We ran DFT-HSE06 on Hf on Al's site next to Hf on Al's site in α-Al2O3 (R-3c) (charge -1, spin 1/2, about Ci symmetry, nucleus: Al with 6 O at 1.84 to 2.00 Å, 2.91 Å from the atom with the most spin, mean of 2 alike) and found that its ²⁷Al CQ is 2.73 MHz, its asymmetry parameter η is 0.16, its Voronoi spin population of the atom is 0.003 electrons, its l = 0 projected spin population in the atom's PAW sphere is 0.001 electrons and its d-projected spin magnetization within the atom's PAW sphere is 0.001 electrons.
We ran PBEsol on HSE06 geometries on substitutional Mo on the Al site in w-aluminum nitride (charge +1, spin 1, about C3v symmetry, nucleus: Al with 4 N at 1.87 to 1.91 Å, 3.18 Å from the atom with the most spin, mean of 6 alike) and found that its ²⁷Al CQ is 3.61 MHz and its Voronoi spin population of the atom is 0.011 electrons.